DFT results

According to GGA-PBEsol, a neutral H interstitial defect (Hᵢ) in GaZnMg₁₄ in No. 187 (48-atom cell, μi = μi(pure element)) has an E_f of 0.11 eV.

According to rev-vdW-DF2, a Nb-on-Ir substitution (NbIr) in CoSb2-type iridium pernitride (12.5% Nb doping) has a calculated energy of the lowest unoccupied state relative to the highest occupied state of 0.123 eV.